Computed values

Within PBEsol, tetragonal Pb2SnTiO6 in P4mm is found to have a lowest zone-center optical phonon frequency (negative if imaginary) of 27.31 cm-1.